Simulation summary

formula, system, functional, remark, migration barrier at a hydrostatic volumetric strain of +1.5% [eV], migration energy at -2% biaxial strain in the (001) plane for the most favorable orientation [eV], Em under [110] uniaxial stress at -1% strain (most favourable orientation) [eV]
sphalerite (zinc monosulfide), "migration of the lanthanum interstitial, path: the lowest for long-range travel, charge +3", r2SCAN meta-GGA, not checked against measurements, 0.876, 0.905, 0.905